Calculated properties

1. RuPdZn2 (Fm-3m, No. 225): hybrid DFT (HSE06) DOS near EF (about ±0.2 eV) 0.527 states/eV per atom, mean carrier speed at the Fermi energy 6.518 10⁵ m/s, Hill-averaged shear modulus GH 78.39 GPa, VRH Young's modulus 204.5 GPa, c11 242.0 GPa, c12 140.6 GPa